Simulation summary

| crystal | case | functional | remark | transition level above valence band of GaN (+2/0) [eV] | transition level below conduction band of GaN (+2/0) [eV] | transition level above valence band of amorphous Al2O3 (+2/0) [eV] | transition level below conduction band of amorphous Al2O3 (+2/0) [eV] |
|---|---|---|---|---|---|---|---|
| O_i near the Al₂O₃/GaN(0001) interface | 0.0 Å into the GaN from interface 2, the N face, (000-1), of GaN against Al2O3, bonded to 3 Ga at charge +2, bonded to 3 Al at charge -2 | HSE06 | one site in one model; includes a wider rearrangement of the stack; the defect moves or rebonds away from this site; its depth differs with its charge; this method missed its lab check | 1.35 | 1.86 | 2.79 | 2.65 |